Relaxed structures from a DFT study of interstitial In near the interface of amorphous SiO2 on amorphous InGaZnO4 (model 2)

They can include metastable forms and reference structures, such as a clean host or a free molecule. Learned potentials proposed many of the starting structures, and made any amorphous part.

A periodic cell (Ga20In21O150Si35Zn20, charge +1), relaxed in r2SCAN:
246
Lattice="11 0 0 0 11 0 0 0 26.7144" pbc="T T T"
O 4.72 3.201 0.005
In 10.951 9.041 0.047
In 8.394 5.808 0.104
Zn 8.989 1.179 0.243
O 6.958 1.49 0.165
O 3.497 9.044 0.163
Zn 10.714 3.523 0.616
O 7.206 3.994 0.584
O 6.702 6.925 0.758
Zn 5.858 0.185 0.929
O 6.766 9.502 0.896
O 9.706 10.556 0.986
Ga 2.511 10.514 1.098
Zn 2.631 7.561 1.242
O 9.695 7.816 1.285
Zn 2.335 2.544 1.737
O 3.937 6.244 1.688
O 4.2 0.067 1.765
O 9.53 2.425 1.809
O 1.407 9.176 1.816
O 1.012 4.084 2.012
O 9.075 5.344 2.112
O 1.592 0.843 2.156
Zn 10.691 6.583 2.345
In 8.457 9.246 2.26
Zn 10.541 0.728 2.441
In 7.886 3.461 2.603
In 5.705 6.661 2.588
O 3.482 3.319 3.01
O 1.465 6.84 2.957
In 2.817 5.25 3.179
O 6.593 2.026 3.369
Ga 4.55 10.284 3.427
O 7.447 7.661 3.462
O 8.923 10.828 3.543
Ga 1.608 8.605 3.632
O 6.747 5.088 3.662
O 3.518 8.78 3.707
In 0.04 3.616 3.777
Ga 8.479 6.014 3.841
O 6.344 10.203 3.755
Zn 4.816 2.419 4.018
Zn 1.906 0.839 4.232
O 0.16 1.656 4.266
Ga 7.349 0.683 4.418
O 9.146 4.098 4.424
O 4.435 6.273 4.405
O 10.043 6.781 4.44
O 3.842 0.646 4.458
O 0.894 10.03 4.61
Zn 10.081 0.124 5.143
O 1.524 4.651 5.086
Zn 6.86 8.701 5.109
Ga 5.722 5.173 5.343
Ga 3.709 7.736 5.429
O 1.782 7.799 5.543
O 8.62 1.361 5.644
O 4.572 3.659 5.614
O 5.014 9.027 5.987
Ga 2.761 3.631 6.123
In 0.249 6.334 6.087
O 8.274 9.585 6.112
O 6.163 0.979 6.204
O 6.653 6.758 6.156
O 2.382 1.81 6.3
In 9.027 3.256 6.411
O 7.041 4.251 6.418
Ga 1.07 9.494 6.442
In 4.279 0.105 6.465
O 10.966 10.981 6.937
O 3.975 6.66 6.982
Zn 6.132 2.699 7.217
O 9.557 5.321 7.155
O 2.666 9.925 7.236
Zn 7.841 0.397 7.264
Ga 7.739 5.808 7.338
Ga 0.896 1.483 7.404
O 10.874 3.006 7.433
O 10.855 8.335 7.436
Zn 5.534 7.754 7.491
Ga 9.039 8.85 7.567
O 2.788 4.121 7.897
O 8.033 2.271 8.128
O 1.059 6.106 8.151
Ga 2.968 5.962 8.319
O 8.223 7.421 8.408
O 4.443 0.615 8.542
Zn 0.001 4.52 8.622
Zn 3.348 2.51 8.841
O 8.359 10.139 8.781
O 5.417 3.056 8.977
O 1.674 1.438 9.09
O 7.244 5.232 9.087
O 5.365 8.639 9.131
In 3.533 9.732 9.116
Ga 0.678 7.83 9.168
O 2.594 7.737 9.455
O 4.243 5.767 9.724
Ga 8.589 2.7 9.799
Ga 8.769 6.168 9.821
Ga 5.694 4.625 9.894
O 0.516 9.585 10.015
Zn 9.85 10.597 9.968
O 9.958 1.524 10.188
O 9.507 4.372 10.184
O 10.405 7.07 10.268
In 7.073 8.936 10.259
In 5.284 1.326 10.375
Ga 0.69 2.039 10.491
O 3.722 2.663 10.835
O 1.058 3.842 10.854
Ga 3.903 7.132 10.974
O 3.538 10.671 10.987
O 7.353 2.157 11.109
O 7.966 7.114 11.206
O 6.13 10.623 11.28
O 8.755 9.758 11.492
Ga 2.773 3.939 11.63
O 5.934 4.763 11.736
In 1.614 10.213 11.666
Zn 10.526 4.557 11.938
O 5.423 7.88 11.854
O 0.915 1.162 12.089
O 2.816 8.326 12.068
O 3.098 5.736 12.151
In 9.707 8.007 12.2
In 7.658 0.403 12.432
Zn 1.569 7.004 12.507
In 4.475 9.685 12.646
Zn 6.852 3.369 12.667
O 10.889 6.255 12.804
In 6.771 6.408 12.776
O 0.395 9.054 13.233
O 2.59 3.515 13.415
O 6.237 1.8 13.532
O 8.048 4.663 13.616
O 10.323 3.441 13.7
O 2.498 10.524 13.698
O 8.975 0.526 13.913
In 1.014 2.107 13.89
O 8.322 7.512 13.87
In 3.558 5.125 14.233
O 5.598 10.44 14.157
O 5.369 6.239 14.387
Si 1.236 9.853 14.422
Si 9.08 3.943 14.656
Si 5.619 0.93 14.769
O 0.235 0.023 14.996
In 0.066 6.676 15.073
O 4.176 1.527 15.233
Si 9.599 10.869 15.21
O 2.387 6.44 15.33
Si 8.242 8.033 15.41
O 8.221 2.857 15.466
O 9.176 9.336 15.497
O 4.181 8.271 15.633
O 1.682 2.515 15.72
Si 5.418 7.236 15.701
O 6.669 8.222 15.719
O 1.634 8.948 15.696
O 9.719 4.824 15.924
O 6.58 0.971 16.088
Si 3.209 2.436 16.142
O 3.95 3.988 16.137
Si 2.714 7.831 16.134
O 9.213 0.686 16.544
Si 7.95 1.689 16.553
O 8.632 7.026 16.614
O 5.268 6.183 16.93
Si 9.245 5.688 17.263
Si 4.691 4.75 17.429
O 3.17 1.984 17.677
O 2.709 7.69 17.716
O 5.847 3.785 17.948
O 7.891 2.256 18.059
O 8.165 4.892 18.111
O 10.456 6.116 18.24
O 0.749 0.803 18.42
Si 7.305 3.634 18.64
O 3.624 4.963 18.597
Si 2.014 1.804 18.791
O 1.379 3.22 19.252
Si 2.61 7.98 19.302
O 9.885 9.788 19.281
Si 10.851 0.085 19.585
O 3.023 9.499 19.621
O 1.116 7.559 19.72
Si 10.852 6.563 19.771
O 2.892 1.142 19.98
Si 3.815 5.465 20.143
O 3.625 7.058 20.136
O 7.297 3.639 20.242
O 9.894 1.163 20.349
O 9.697 7.454 20.49
O 0.178 5.184 20.569
O 5.302 5.216 20.643
Si 9.284 9.02 20.631
Si 2.552 10.697 20.61
Si 1.284 3.993 20.677
O 0.953 10.584 20.675
O 2.712 4.688 21.019
O 7.685 9.086 20.965
Si 6.441 4.381 21.41
Si 9.368 0.627 21.801
O 0.999 2.864 21.796
O 7.747 0.572 21.902
O 9.806 10.017 21.854
O 3.162 10.656 22.071
Si 7.209 10.046 22.221
O 5.718 3.252 22.296
O 7.312 5.403 22.272
O 5.612 9.927 22.306
O 10.019 1.555 22.944
Si 4.395 10.645 23.086
Si 0.453 2.279 23.195
O 8.739 7.405 23.349
O 9.597 4.999 23.41
Si 8.223 5.868 23.53
O 4.917 1.093 23.562
Si 5.254 2.654 23.698
O 7.805 9.746 23.708
O 1.357 1.225 24.049
O 3.88 3.362 24.239
O 0.462 3.498 24.238
O 0.91 6.023 24.293
Si 8.829 8.666 24.369
O 3.856 9.882 24.388
Si 10.752 4.906 24.508
O 6.424 2.926 24.795
O 3.192 7.326 24.838
O 10.277 9.153 24.816
O 7.537 5.642 24.945
Si 2.012 6.377 25.422
Si 3.974 8.639 25.393
O 5.556 8.307 25.461
Si 1.169 1.268 25.673
Si 3.41 3.532 25.772
O 8.134 8.196 25.788
O 2.685 4.959 25.97
O 10.21 4.917 26.059
O 10.751 1.841 26.204
O 2.342 2.353 26.297
O 1.49 10.801 26.268
Si 6.334 2.96 26.416
O 1.256 7.163 26.616
Si 6.716 8.261 26.55

A periodic cell (Ga20In21O150Si35Zn20, charge +2, net moment 1 μB), relaxed in r2SCAN:
246
Lattice="11 0 0 0 11 0 0 0 26.7144" pbc="T T T"
In 0.01 9.04 0.013
O 4.759 3.178 0.065
In 8.446 5.83 0.091
O 3.546 9.041 0.108
O 7.033 1.502 0.243
Zn 9.05 1.202 0.259
Zn 10.792 3.538 0.61
O 7.25 4.011 0.607
O 6.694 6.915 0.717
Zn 5.91 0.16 0.891
O 6.83 9.493 0.869
O 9.772 10.566 0.972
Ga 2.577 10.498 1.065
Zn 2.703 7.556 1.207
O 9.753 7.834 1.259
O 4.258 0.055 1.74
O 3.988 6.235 1.705
Zn 2.404 2.543 1.75
O 9.631 2.456 1.849
O 1.489 9.162 1.793
O 1.093 4.087 2.011
O 1.657 0.832 2.131
O 9.136 5.378 2.094
In 8.524 9.277 2.229
Zn 10.76 6.617 2.315
Zn 10.626 0.727 2.419
In 7.967 3.505 2.6
In 5.759 6.685 2.58
O 1.522 6.843 2.964
O 3.476 3.288 3.126
In 2.858 5.25 3.171
O 6.678 2.085 3.388
O 7.505 7.7 3.413
Ga 4.639 10.285 3.404
O 9.003 10.873 3.52
Ga 1.72 8.605 3.6
O 6.822 5.137 3.674
O 3.631 8.764 3.676
O 6.435 10.255 3.736
In 0.093 3.594 3.759
Ga 8.553 6.069 3.818
Zn 4.907 2.43 4.029
Zn 2.012 0.823 4.159
O 0.279 1.652 4.294
O 3.935 0.641 4.441
Ga 7.446 0.732 4.399
O 9.228 4.165 4.419
O 4.499 6.279 4.444
O 10.099 6.874 4.407
O 1.01 10.029 4.572
Zn 10.131 0.154 5.116
O 1.59 4.673 5.068
Zn 6.959 8.748 5.062
Ga 5.827 5.237 5.353
Ga 3.811 7.748 5.443
O 1.902 7.81 5.549
O 8.696 1.458 5.636
O 4.696 3.688 5.647
Ga 2.866 3.642 6.02
In 0.295 6.384 6.037
O 5.084 9.072 5.953
O 6.786 6.885 6.129
O 8.352 9.671 6.056
O 6.223 1.054 6.224
O 2.536 1.825 6.29
In 9.081 3.383 6.424
Ga 1.182 9.506 6.388
In 4.367 0.117 6.453
O 7.106 4.378 6.481
O 0.029 10.966 6.875
O 9.616 5.431 7.131
O 4.171 6.702 7.076
Zn 7.909 0.546 7.244
Ga 0.958 1.482 7.244
Zn 6.176 2.797 7.203
O 10.995 3.046 7.247
Ga 7.842 5.961 7.346
O 2.742 9.947 7.256
O 10.926 8.381 7.387
Zn 5.691 7.888 7.476
Ga 9.145 8.984 7.508
O 2.818 4.134 7.834
O 1.264 6.238 8.051
O 8.098 2.42 8.154
Zn 0.751 4.375 8.345
Ga 3.113 5.987 8.328
O 8.315 7.625 8.482
O 4.518 0.66 8.557
Zn 3.416 2.423 8.701
O 8.49 10.319 8.704
O 1.679 1.45 8.943
O 5.545 3.125 9.013
O 7.106 5.585 9.088
Ga 0.694 7.908 9.099
O 5.473 8.831 9.069
In 3.578 9.804 9.15
O 2.628 7.823 9.577
Ga 8.549 2.771 9.877
Ga 5.728 4.7 9.909
Ga 8.694 6.287 9.943
Zn 9.981 10.756 9.907
O 3.99 5.522 10.01
O 0.53 9.588 10.033
O 10.008 1.688 10.131
O 10.502 6.854 10.061
In 7.241 9.105 10.072
Ga 0.767 2.174 10.327
In 5.337 1.365 10.396
O 1.206 4.031 10.353
O 9.01 4.471 10.629
O 3.671 2.583 10.683
O 3.448 10.674 11.046
O 7.357 2.077 11.197
Ga 2.987 4.177 11.224
Zn 0.596 5.789 11.183
Ga 3.404 7.252 11.202
O 7.887 7.342 11.31
O 6.134 10.576 11.329
O 8.851 9.935 11.403
O 5.993 4.717 11.788
O 5.073 7.783 11.825
In 1.494 10.272 11.795
O 0.999 1.293 11.883
O 2.392 5.935 12.041
In 7.693 0.354 12.506
O 2.608 8.549 12.472
In 9.814 4.54 12.632
In 4.515 9.688 12.555
In 6.426 6.511 12.734
In 9.316 8.318 12.71
Zn 6.795 3.292 12.777
O 10.612 6.577 12.84
O 2.886 3.604 12.983
Zn 1.28 7.428 13.43
O 0.173 9.235 13.421
O 6.303 1.642 13.615
In 1.432 2.187 13.686
O 10.384 2.796 13.968
O 8.221 4.076 13.969
O 8.057 7.039 13.995
O 1.761 0.153 14.1
O 8.343 10.127 14.056
O 5.165 10.425 14.299
In 3.124 5.052 14.38
O 5.02 6.193 14.424
Si 0.733 10.108 14.731
Si 5.355 0.94 14.764
O 3.926 1.713 14.925
Si 9.266 3.322 15.046
O 2 6.641 15.118
O 1.942 3.383 15.362
Si 9.009 10.098 15.542
O 10.477 10.785 15.479
Si 8.044 7.377 15.606
O 3.963 8.246 15.735
O 8.46 2.183 15.822
Si 5.154 7.166 15.767
O 6.547 7.951 15.833
O 1.45 9.095 15.754
O 9.173 8.507 15.854
Si 3.205 2.642 16.04
O 9.991 4.371 16.059
Si 2.43 7.886 16.122
O 6.051 1.158 16.214
O 4.228 3.925 16.228
O 8.298 6.172 16.63
O 8.185 10.776 16.737
Si 7.551 1.253 16.802
O 5.011 6.223 17.066
O 2.753 1.835 17.316
Si 9.434 5.237 17.334
Si 4.9 4.688 17.52
O 2.365 7.555 17.672
O 6.319 4.048 17.827
O 10.471 6.144 18.18
O 7.571 1.841 18.295
O 0.553 0.724 18.36
O 8.816 4.191 18.379
Si 1.854 1.691 18.648
O 3.889 4.511 18.741
Si 7.476 3.393 18.76
O 1.331 3.118 19.194
Si 2.519 7.825 19.266
O 9.838 9.683 19.303
O 2.997 9.323 19.611
Si 10.78 10.989 19.599
O 2.882 0.983 19.67
Si 10.799 6.467 19.766
O 3.626 6.851 19.885
O 1.088 7.429 19.875
Si 3.823 5.288 20.177
O 7.209 3.541 20.317
O 9.852 1.074 20.382
O 0.071 5.041 20.503
O 9.63 7.345 20.48
Si 2.564 10.621 20.486
Si 1.209 3.885 20.628
O 0.964 10.54 20.618
Si 9.248 8.915 20.656
O 5.232 5.184 20.898
O 2.611 4.618 20.986
O 7.657 9.006 21.001
Si 6.419 4.298 21.511
O 0.965 2.743 21.746
Si 9.362 0.532 21.843
O 7.743 0.497 21.94
O 9.81 9.921 21.862
O 3.225 10.769 21.924
Si 7.189 9.977 22.248
O 7.354 5.307 22.309
O 5.595 9.876 22.313
O 5.748 3.117 22.365
O 10.035 1.454 22.979
Si 4.36 10.607 23.043
Si 0.463 2.206 23.184
O 8.766 7.359 23.34
O 9.66 4.977 23.399
Si 8.272 5.816 23.535
O 4.901 0.995 23.673
O 7.801 9.682 23.727
Si 5.273 2.555 23.771
O 1.394 1.183 24.052
O 0.497 3.449 24.2
O 3.732 9.748 24.245
O 3.918 3.312 24.287
O 0.988 5.967 24.291
Si 8.858 8.619 24.358
Si 10.812 4.866 24.494
O 10.303 9.123 24.796
O 6.45 2.852 24.854
O 3.294 7.217 24.875
O 7.592 5.584 24.952
Si 4.003 8.604 25.337
Si 2.069 6.319 25.438
O 5.609 8.39 25.408
Si 1.207 1.246 25.674
Si 3.454 3.491 25.815
O 8.177 8.133 25.783
O 2.705 4.901 26.026
O 10.266 4.898 26.045
O 10.801 1.843 26.214
O 2.394 2.301 26.321
O 1.513 10.772 26.262
Si 6.38 2.952 26.47
Si 6.746 8.256 26.52
O 1.309 7.142 26.607

A periodic cell (Ga20In21O150Si35Zn20, charge +2, net moment 1 μB), relaxed in r2SCAN:
246
Lattice="11 0 0 0 11 0 0 0 26.7144" pbc="T T T"
In 10.954 9.046 0.049
In 8.399 5.814 0.109
Zn 8.998 1.18 0.244
O 6.971 1.494 0.164
O 3.499 9.052 0.164
Zn 10.72 3.527 0.606
O 7.216 3.996 0.584
O 6.715 6.933 0.771
Zn 5.858 0.192 0.912
O 6.756 9.502 0.919
O 9.708 10.556 1
Ga 2.515 10.519 1.09
Zn 2.632 7.566 1.236
O 9.699 7.814 1.288
Zn 2.347 2.555 1.717
O 3.934 6.258 1.7
O 4.203 0.075 1.761
O 9.546 2.436 1.83
O 1.42 9.18 1.821
O 1.018 4.095 2.004
O 1.592 0.855 2.146
O 9.074 5.345 2.123
Zn 10.692 6.58 2.345
In 8.457 9.236 2.267
Zn 10.54 0.723 2.438
In 7.878 3.461 2.601
In 5.706 6.667 2.593
O 3.478 3.324 3.013
O 1.457 6.843 2.978
In 2.811 5.253 3.178
O 6.585 2.021 3.364
Ga 4.538 10.296 3.419
O 7.437 7.664 3.489
Ga 1.604 8.608 3.636
O 8.905 10.819 3.553
In 0.022 3.6 3.745
O 6.739 5.091 3.675
Ga 8.473 6.015 3.844
O 3.51 8.799 3.757
O 6.314 10.188 3.809
Zn 4.811 2.427 4.016
Zn 1.898 0.826 4.2
O 0.164 1.652 4.281
Ga 7.334 0.676 4.413
O 9.145 4.097 4.432
O 4.43 6.287 4.417
O 3.822 0.656 4.452
O 10.026 6.792 4.453
O 0.871 10.025 4.609
Zn 10.072 0.138 5.14
O 1.506 4.637 5.09
Zn 6.825 8.689 5.145
Ga 5.708 5.186 5.352
Ga 3.696 7.738 5.452
O 8.6 1.354 5.644
O 4.562 3.664 5.627
O 1.764 7.802 5.573
Ga 2.749 3.63 6.126
In 0.24 6.312 6.068
O 4.99 9.016 6.092
O 6.135 0.99 6.196
O 6.62 6.772 6.215
O 8.221 9.593 6.162
O 2.405 1.805 6.348
In 9.015 3.245 6.406
O 7.033 4.256 6.417
Ga 1.038 9.485 6.438
In 4.251 0.115 6.456
O 10.937 10.973 6.947
O 3.946 6.627 6.989
Zn 6.104 2.707 7.182
O 9.54 5.307 7.172
O 2.616 9.968 7.241
Zn 7.8 0.392 7.259
Ga 7.726 5.8 7.349
Ga 0.897 1.457 7.408
O 10.85 2.965 7.455
O 10.819 8.342 7.464
Zn 5.464 7.725 7.571
Ga 9.006 8.851 7.596
O 2.739 4.115 7.908
O 8.015 2.259 8.128
O 1.016 6.094 8.143
Ga 2.92 5.953 8.318
O 4.497 0.533 8.549
O 8.219 7.414 8.458
Zn 10.99 4.499 8.591
Zn 3.331 2.516 8.843
O 8.297 10.123 8.831
O 5.38 3.039 8.947
O 1.685 1.399 9.104
O 7.23 5.217 9.098
In 3.466 9.753 9.112
Ga 0.644 7.818 9.153
O 5.22 8.438 9.345
O 2.543 7.748 9.387
O 4.209 5.743 9.726
Ga 8.587 2.688 9.787
Ga 8.763 6.139 9.832
Ga 5.669 4.6 9.876
Zn 9.815 10.605 9.98
O 0.452 9.548 10.079
O 9.958 1.523 10.216
O 9.501 4.359 10.201
O 10.445 7.004 10.325
In 7.055 8.923 10.303
In 5.282 1.308 10.36
Ga 0.703 2.019 10.497
O 3.734 2.657 10.836
Ga 4.068 7.254 10.829
O 1.074 3.825 10.864
O 3.545 10.692 11
O 7.339 2.144 11.091
O 7.989 7.099 11.225
O 6.129 10.618 11.307
O 8.742 9.762 11.535
Ga 2.802 3.951 11.621
O 5.941 4.761 11.713
In 1.63 10.193 11.665
Zn 10.541 4.531 11.917
O 5.491 7.894 11.962
O 2.872 8.327 11.951
O 0.925 1.13 12.097
O 3.154 5.729 12.157
In 9.728 8.019 12.161
Zn 1.635 6.961 12.279
In 7.668 0.424 12.436
Zn 6.834 3.36 12.632
In 4.492 9.7 12.671
O 10.981 6.237 12.842
In 6.79 6.374 12.787
O 0.396 8.968 13.247
O 2.584 3.499 13.403
O 6.253 1.812 13.543
O 8.067 4.646 13.58
O 10.369 3.478 13.697
O 2.504 10.429 13.719
O 9.02 0.667 13.887
In 1.033 2.094 13.88
O 8.419 7.433 13.89
In 3.531 5.113 14.221
O 5.604 10.454 14.203
O 5.378 6.142 14.399
Si 1.214 9.797 14.422
Si 9.112 3.97 14.624
Si 5.634 0.957 14.788
In 0.09 6.588 14.925
O 0.24 10.994 14.972
O 4.183 1.542 15.241
Si 9.597 10.935 15.169
O 2.229 6.368 15.363
Si 8.238 8.065 15.376
O 9.093 9.416 15.381
O 8.304 2.951 15.545
O 4.108 8.151 15.542
O 1.677 2.508 15.716
Si 5.395 7.173 15.68
O 6.656 8.148 15.677
O 1.53 8.841 15.693
O 9.802 4.979 15.819
O 6.616 1.043 16.09
O 3.93 3.999 16.144
Si 2.658 7.771 16.143
Si 3.202 2.44 16.151
O 9.24 0.719 16.528
Si 7.989 1.737 16.577
O 8.787 7.155 16.599
O 5.238 6.184 16.949
Si 9.291 5.764 17.238
Si 4.68 4.74 17.446
O 3.168 1.988 17.682
O 2.722 7.681 17.717
O 5.865 3.798 17.944
O 8.169 4.928 17.974
O 7.929 2.295 18.083
O 10.505 6.119 18.224
O 0.755 0.801 18.419
Si 7.335 3.689 18.62
O 3.618 4.946 18.615
Si 2.015 1.803 18.802
O 1.382 3.221 19.257
Si 2.627 7.983 19.313
O 9.887 9.787 19.272
Si 10.858 0.079 19.586
O 3.042 9.502 19.613
O 1.13 7.565 19.722
Si 10.87 6.568 19.777
O 2.895 1.141 19.987
O 3.638 7.055 20.135
O 7.364 3.759 20.215
Si 3.813 5.459 20.16
O 9.909 1.162 20.349
O 9.698 7.452 20.466
O 0.177 5.185 20.564
O 5.301 5.212 20.647
Si 9.285 9.021 20.626
Si 2.561 10.693 20.613
Si 1.282 3.991 20.685
O 0.964 10.564 20.664
O 2.704 4.693 21.034
O 7.688 9.078 20.96
Si 6.471 4.421 21.411
Si 9.37 0.625 21.797
O 0.99 2.862 21.797
O 9.812 10.015 21.846
O 7.749 0.569 21.879
O 3.165 10.647 22.075
Si 7.21 10.046 22.213
O 5.786 3.255 22.28
O 7.308 5.461 22.28
O 5.614 9.922 22.296
O 10.012 1.553 22.944
Si 4.408 10.652 23.082
Si 0.443 2.28 23.198
O 9.59 5.012 23.413
O 8.762 7.429 23.363
O 4.938 1.105 23.529
Si 8.228 5.899 23.541
Si 5.288 2.663 23.679
O 7.806 9.762 23.702
O 1.353 1.229 24.047
O 3.911 3.372 24.218
O 0.451 3.502 24.238
O 0.91 6.028 24.29
Si 8.832 8.694 24.378
O 3.882 9.907 24.399
Si 10.749 4.914 24.508
O 6.449 2.928 24.789
O 3.186 7.348 24.828
O 10.277 9.191 24.825
O 7.539 5.67 24.953
Si 2.017 6.384 25.413
Si 3.979 8.65 25.392
O 5.556 8.303 25.473
Si 1.175 1.274 25.67
Si 3.428 3.539 25.749
O 8.136 8.228 25.798
O 2.704 4.968 25.949
O 10.212 4.925 26.061
O 10.758 1.845 26.213
O 2.354 2.363 26.281
O 1.493 10.807 26.266
Si 6.347 2.964 26.408
O 1.259 7.162 26.615
Si 6.718 8.268 26.56
O 4.732 3.204 26.705

A periodic cell (Ga20In21O150Si35Zn20, charge +3), relaxed in r2SCAN:
246
Lattice="11 0 0 0 11 0 0 0 26.7144" pbc="T T T"
In 10.997 9.038 0.038
In 8.389 5.821 0.056
Zn 9.027 1.176 0.217
O 7.002 1.484 0.167
O 3.545 9.028 0.19
O 7.242 3.984 0.533
Zn 10.739 3.542 0.566
O 6.67 6.906 0.732
Zn 5.886 0.175 0.901
O 6.789 9.49 0.888
O 9.738 10.553 0.96
Ga 2.552 10.511 1.086
Zn 2.661 7.55 1.239
O 9.732 7.815 1.265
Zn 2.371 2.547 1.689
O 3.932 6.205 1.701
O 4.236 0.07 1.759
O 9.591 2.445 1.822
O 1.442 9.179 1.81
O 1.044 4.096 1.973
O 1.625 0.846 2.137
O 9.075 5.348 2.066
In 8.488 9.221 2.218
Zn 10.716 6.566 2.297
Zn 10.584 0.7 2.396
In 7.888 3.46 2.535
In 5.695 6.658 2.573
O 1.465 6.835 2.977
O 3.425 3.264 3.09
In 2.793 5.22 3.16
O 6.617 2.014 3.332
O 7.437 7.647 3.425
Ga 4.571 10.249 3.404
O 8.953 10.797 3.501
O 6.74 5.076 3.63
Ga 1.645 8.603 3.609
In 0.005 3.545 3.673
O 3.555 8.736 3.7
Ga 8.481 6.016 3.776
O 6.36 10.176 3.755
Zn 4.838 2.365 3.986
Zn 1.938 0.834 4.19
Ga 7.391 0.649 4.325
O 0.165 1.616 4.254
O 3.871 0.601 4.446
O 9.14 4.099 4.359
O 4.41 6.227 4.445
O 10.024 6.819 4.381
O 0.941 10.007 4.616
O 1.502 4.625 5.048
Zn 10.097 0.082 5.104
Zn 6.872 8.676 5.08
Ga 5.736 5.139 5.297
Ga 3.725 7.692 5.452
O 8.606 1.316 5.595
O 4.607 3.609 5.615
O 1.814 7.777 5.569
Ga 2.766 3.564 6.009
In 0.276 6.329 5.951
O 5.01 8.996 5.988
O 6.642 6.772 6.131
O 8.293 9.565 6.071
O 6.136 0.975 6.223
O 2.382 1.75 6.224
In 8.969 3.233 6.296
O 7.038 4.271 6.418
Ga 1.119 9.484 6.44
In 4.283 0.061 6.454
O 10.959 10.941 6.923
O 9.556 5.356 7.012
O 3.963 6.677 7.111
Zn 7.804 0.401 7.205
Zn 6.074 2.709 7.176
Ga 0.874 1.479 7.3
O 10.834 2.985 7.27
Ga 7.747 5.84 7.279
O 2.686 9.904 7.296
Zn 5.561 7.76 7.486
O 10.917 8.335 7.468
Ga 9.121 8.884 7.502
O 2.744 4.016 7.799
O 7.992 2.313 8.068
O 1.076 6.121 8.23
Zn 10.89 4.554 8.326
Ga 2.925 5.792 8.286
O 8.317 7.441 8.367
O 4.476 0.592 8.578
O 8.435 10.188 8.713
Zn 3.357 2.427 8.784
O 1.654 1.444 8.984
O 5.363 3.068 8.958
O 7.073 5.399 9.071
O 5.455 8.69 9.1
Ga 0.71 7.861 9.185
In 3.608 9.726 9.155
Ga 8.599 2.759 9.709
O 2.582 7.87 9.699
Ga 5.558 4.67 9.799
Ga 8.674 6.225 9.789
O 9.516 4.487 9.945
O 3.858 5.539 9.929
Zn 9.942 10.736 9.857
O 10.01 1.655 10.043
In 7.184 9.062 10.123
O 0.446 9.538 10.114
O 10.453 7.005 10.326
In 5.288 1.308 10.409
Ga 0.747 2.158 10.371
O 3.628 2.519 10.842
O 1.266 3.874 10.922
O 7.4 2.114 11.044
Zn 0.111 5.332 11.117
O 3.57 10.642 11.077
Ga 3.585 7.173 11.174
O 7.941 7.254 11.163
O 6.192 10.579 11.337
O 8.857 9.882 11.404
Ga 3.116 4.14 11.482
O 5.576 4.683 11.673
In 1.626 10.171 11.711
O 0.804 1.12 11.883
O 5.253 7.771 11.854
In 9.718 8.147 12.18
O 2.861 5.85 12.33
In 7.767 0.422 12.431
Zn 6.692 3.326 12.498
O 2.787 8.481 12.459
In 6.628 6.354 12.595
In 4.634 9.667 12.653
O 10.88 6.336 12.842
O 7.858 4.689 13.12
O 3.059 3.475 13.349
O 6.143 1.731 13.364
Zn 1.547 7.264 13.373
O 0.355 9.073 13.382
In 1.652 2.031 13.456
O 8.385 7.326 13.789
In 9.615 5.132 13.912
O 2.1 10.994 13.854
O 8.543 10.696 14.147
O 10.855 3.465 14.171
In 3.563 5.198 14.287
O 5.436 6.141 14.44
O 5.418 10.491 14.356
Si 1.046 10.005 14.583
Si 5.607 1.04 14.749
O 2.298 6.621 15.146
O 4.13 1.622 15.278
O 10.896 10.848 15.333
Si 8.47 7.529 15.393
Si 9.349 10.335 15.468
O 1.485 2.425 15.684
Si 10.863 3.018 15.743
O 4.35 8.164 15.745
O 1.835 9.104 15.651
Si 5.517 7.048 15.813
O 9.436 8.731 15.769
O 6.744 1.475 15.855
O 9.236 6.115 15.896
O 9.456 2.244 15.978
O 6.993 7.653 16.015
Si 2.775 7.886 16.1
Si 3.105 2.433 16.209
O 3.732 3.987 16.247
Si 8.147 1.466 16.683
O 10.823 4.292 16.745
O 8.676 10.956 16.797
O 5.162 6.048 17.018
Si 9.697 5.329 17.325
Si 4.651 4.617 17.525
O 2.981 1.899 17.681
O 2.627 7.633 17.662
O 5.912 3.696 17.857
O 8.366 4.643 17.871
O 7.918 2.102 18.136
O 10.321 6.367 18.345
O 0.622 0.852 18.494
Si 7.372 3.555 18.573
O 3.651 4.757 18.742
Si 1.919 1.787 18.906
O 1.369 3.243 19.319
Si 2.608 7.962 19.256
O 9.809 9.794 19.379
O 3.011 9.49 19.556
Si 10.778 0.077 19.68
O 1.143 7.572 19.781
Si 10.839 6.647 19.884
O 2.846 1.109 20.028
O 3.66 7.033 20.026
O 7.326 3.742 20.154
Si 3.81 5.449 20.22
O 9.866 1.181 20.455
O 0.127 5.2 20.558
Si 2.53 10.63 20.614
Si 1.251 4.036 20.741
O 5.291 5.238 20.734
O 9.736 7.506 20.68
O 0.932 10.527 20.678
Si 9.259 9.05 20.763
O 2.655 4.766 21.107
O 7.666 9.096 21.073
Si 6.491 4.403 21.395
O 0.952 2.889 21.827
Si 9.327 0.662 21.912
O 7.708 0.589 22.002
O 9.795 10.065 21.96
O 3.141 10.539 22.067
O 7.395 5.42 22.217
O 5.821 3.232 22.265
Si 7.181 10.056 22.322
O 5.592 9.9 22.387
O 9.982 1.61 23.035
Si 4.356 10.64 23.103
Si 0.436 2.307 23.242
O 9.653 5.033 23.391
O 8.75 7.428 23.36
O 4.845 1.123 23.477
Si 8.262 5.879 23.505
Si 5.283 2.653 23.654
O 7.795 9.759 23.8
O 1.364 1.234 24.042
O 3.937 3.41 24.206
O 0.5 3.526 24.28
O 0.953 6.05 24.28
Si 8.841 8.666 24.402
O 3.833 9.943 24.448
Si 10.79 4.945 24.507
O 6.453 2.857 24.765
O 3.227 7.349 24.831
O 10.29 9.159 24.83
O 7.547 5.607 24.897
Si 2.056 6.389 25.412
O 5.584 8.348 25.43
Si 3.997 8.661 25.4
Si 1.209 1.267 25.669
Si 3.455 3.546 25.739
O 8.156 8.139 25.811
O 2.727 4.97 25.955
O 10.232 4.963 26.051
O 10.793 1.841 26.211
O 2.389 2.36 26.272
O 1.532 10.8 26.26
Si 6.366 2.938 26.381
Si 6.719 8.252 26.541
O 1.294 7.162 26.613
O 4.756 3.198 26.695
